Computed values

| crystal | space group | method | result |
|---|---|---|---|
| tetragonal Cs2NpI5Br | I4mm, tetragonal | r²SCAN+rVV10 | calculated minimum direct band gap 1.49 eV; calculated Eg^SOC 1.28 eV |
| monoclinic Sc4AsTe2S | P2/m, monoclinic | r²SCAN | magnitude of e²qQ/h at the S site 1.32 MHz; highest nuclear quadrupole resonance frequency of sulfur 0.722 MHz |
| Tm4(Te4O10)(SO4)4 | P-1 | r²SCAN | mean net atomic charge of Tm from Bader analysis 2.34 e; mean net atomic charge of Te from Bader analysis 2.43 e; mean net atomic charge of S from Bader analysis 4.14 e; mean net atomic charge of O from Bader analysis -1.37 e |
| triclinic CuNiSe2 | P-1, triclinic | r²SCAN | unscreened plasma energy of the conduction electrons 3.37 eV; lowest bare plasma energy over all polarisations 2.85 eV; energy of the lowest plasmon mode 19.79 eV; plasmonic quality factor −ε1/ε2 at 633 nm 0.37; absorptance averaged over the solar spectrum in the opaque limit 46 %; visible transmittance T_vis at a film thickness of 10 nm 41 % |